## La₂HfRh₄Ge₃ in P-4m2, neutral hafnium interstitial (Hfᵢ), 30-atom cell
MVS results
density of states within about 0.4 eV of the Fermi energy: 0.564 states/eV per atom

## RuIn₂ in P4/mmm, neutral indium interstitial (Inᵢ), 24-atom cell
HSE06 results
density of states within about 0.4 eV of the Fermi energy: 0.392 states/eV per atom

## Ca₂RuCuZn₆ in C2/m
AM05 results
density of states within about 0.4 eV of the Fermi energy: 0.435 states/eV per atom

## Sc5Si2Bi in Fmmm, neutral Bi vacancy, 32-atom cell
HSE06 results
density of states within about 0.4 eV of the Fermi energy: 0.906 states/eV per atom